First-principles data

| formula | symmetry | functional | result |
|---|---|---|---|
| Rb2KVCl5 | P4/mmm | GGA-PBEsol | largest atomic moment 2.28 μB; magnetisation 0.00 T; lead of parallel spins over the best other order -107 meV per magnetic atom |
| Hg₂MnO₆U | C2 | r²SCAN+U | magnetic moment 0.00 μB/atom |
| Br₄LiV | P2₁/c | r²SCAN+U+rVV10 | largest atomic moment 1.87 μB; magnetisation 0.16 T; lead of parallel spins over the best other order 1 meV per magnetic atom |
| CuNaSe | F4̄3m | HSE06 | calculated band gap 1.23 eV |